DFT results

With ωB97X-D3(BJ), we obtain for the metathesis reaction ReF₆ + AlH₃ → ReHF₅ + AlH₂F in the gas phase a newly formed Re–H bond distance in product 1 of 1.64 Å, a Mayer bond order (MBO) of the newly formed Re–H bond in the first product of 0.95, a Hirshfeld partial charge on the Re atom of the first product of 0.83 e, a length of the newly formed Al–F bond in the second product of 1.66 Å, a Mayer bond order of the new Al-F bond in the second product of 1.08 and a partial atomic charge of aluminum in the second product (Hirshfeld method) of 0.61 e.